Crystal	Symmetry	Case	Functional	Remark	Result
rhombohedral BiSbSeTe2	R3m, No. 160	sheet, 2-layer	PBE+D3(BJ)	doubtful	ionization energy 4.6 eV
HfTa2Mo2C5	C2/m	(110) surface, 5.9 Å film	PBE	-	surface energy 2.8 J/m2
(110) tetragonal ordered Hf0.5Ti0.5N surface	P4/mmm, No. 123	slab thickness = 8.7 Å	r²SCAN	doubtful: it includes the strain energy of another functional's geometry	surface energy 1.5 J/m2
(110) B2 ruthenium aluminide surface	-	slab thickness = 16.8 Å	LDA	-	work function 5.0 eV
orthorhombic ordered SnGe0.5Si1.5N4	Imm2, No. 44	gallium replacing silicon (Ga_{Si}) (4-fold site), 1 out of 6	PBE	-	substitution energy 1.7 eV
rhombohedral LaYAl2O6	R32, No. 155	cadmium replacing aluminum (Cd_{Al}), 1 out of 8	vdW-DF-cx	doubtful: a missing or small moment may come from starting with too little spin, or none	net spin moment of the cell 0.000 μB; largest spin moment on one atom 0.000 μB
A15 Ti3Ir	Pm-3n, No. 223	nickel replacing iridium (Ni_{Ir}), 1 out of 8	PBE	-	substitution energy 1.6 eV
orthorhombic ordered Ge0.25Si0.75	Fmm2, No. 42	-	LDA	-	volume 21 Å³/atom
orthorhombic MgSnGeO5	Amm2, No. 38	-	r²SCAN	-	mean electron mass 0.30 m_e
ZrGeTe	P4/nmm	(100) surface, 3.8 Å film	MACE-MPA-0 (machine-learned potential)	-	surface energy 0.7 J/m2
Y2Ti2GeSi	P4mm	neutral Ti-on-Y antisite (next to 1 Ge, 4 Si and 4 Ti), 24-atom cell, from the pure elements	SevenNet-l3i5 (machine-learned potential)	-	defect formation energy 0.6 eV
monoclinic ordered Ta0.5Nb0.5Mo0.5W0.5As4	Cm, No. 8	-	LDA	doubtful: it includes the strain energy of another functional's geometry	energy of mixing from TaNbW2As8 and TaNbMo2As8 in the Cm structure -0.593 meV/atom